DFT results

r2SCAN+rVV10 predicts that the (010) face of InScAl2O6 (P21/c) (7.7 Å film) has an IP of 6.05 eV.

DFT (PBE) predicts that the (11-20) surface of SnSi3C4 (R3m) (8.1 Å film) has an IP of 4.94 eV.

DFT (PBE) gives a sheet of In2AlSe3 an IP of 5.93 eV.

LAK gives a (11-20) thin film of MgTe (about 9 Å thick) an IP of 6.21 eV.

PBE+D3(BJ) gives a nanosheet of Janus PtSSe (P3m1) (1 layer) (remark: doubtful) an IP of 5.60 eV.

DFT (PBE) predicts that the (010) surface of Li2PdO2 (Immm) (7.6 Å film) has an IP of 4.11 eV.

DFT (PBE) predicts that the (100) face of CuBiOTe (P4/nmm) (8.1 Å film) has an IP of 3.85 eV.

AM05 gives the (100) face of CdZn2S2Se (Imm2) (5.9 Å film) an IP of 5.76 eV.

HSE06 hybrid DFT gives the (101) surface of Ba3Sc2O6 (I4/mmm) (12.1 Å film) an IP of 5.03 eV.

r2SCAN meta-GGA gives the (11-20) surface of GaBSb2 (R3m) (4.0 Å film) an IP of 5.22 eV.

MS2 predicts that a nanosheet of HgSO4 has an IP of 7.60 eV.

PW91 gives a nanosheet of ordered InSe0.5S0.5 (P63mc) (1 layer) (remark: doubtful) an IP of 6.17 eV.